Calculated properties

[r2SCAN] trigonal Mg6Rh2Cu in #164: spectral width of the indefinite-permittivity range = 0.00 eV, average interband ε₂ between 800 and 2500 nm = 29
[r²SCAN shifted to the HSE06 gap] monoclinic Cu5(SeO3)4Cl2 in #14: direct optical absorption onset E_onset at 1 μm⁻¹ = 3.42 eV, calculated E_onset − E_g = 0.03 eV, direct optical absorption onset E_onset at 10 μm⁻¹ = 3.58 eV, direct-transition absorption coefficient α(589 nm) = 0.00 per μm, maximum theoretical PV efficiency for a 0.5-micrometer-thick absorber (direct absorption only) = 1.6 %
[r2SCAN] Y2Pt6ZnB in R-3m: free-carrier plasma frequency = 3.47 eV, root mean square (RMS) electron velocity on the Fermi surface = 4.89 ×10⁵ m/s, resistivity–mean free path product (ρλ) = 21.5 ×10⁻¹⁶ Ω m², ħω_p,min = 3.33 eV, ω_p,max = 3.74 eV, ρλ along the most favorable axis = 19.9 ×10⁻¹⁶ Ω m²
[r2SCAN] cubic Nd2Tc2O7 in #227: mean Tc spin magnetic moment including the spin polarization it induces = 2.81 Bohr magnetons